{"compound": "GdSc2ZnN", "space_group": "P4/mmm", "method": "PBEsol", "electronic DOS in a window of about ±0.2 eV centered on the Fermi energy [states/eV per atom]": 0.790, "spin polarization near EF [%]": -24.23, "largest local spin magnetic moment μ_spin [μ_B]": 6.944}
{"compound": "TaW2C", "space_group": "Cmmm", "method": "vdW-DF3-opt1", "electronic DOS in a window of about ±0.2 eV centered on the Fermi energy [states/eV per atom]": 0.634, "⟨vF⟩ [10⁵ m/s]": 3.523}